Simulation summary

Compound & Symmetry & System & Method & Result \\
\hline
AlSb(110) surface & #216 & 10.9 Å thick film & r2SCAN & mean nearest-neighbour distance 2.660 Å; slab thickness d between the centres of the outermost atoms 9.240 Å; minimum distance between any two atoms 2.639 Å \\
GeSSe & #10 & ultrathin sheet, 3 layers thick & PBE+D3(BJ) & mean nearest-neighbour distance 2.473 Å; vertical height h between the lowest and highest atoms 14.85 Å; average spacing between adjacent layers 5.883 Å \\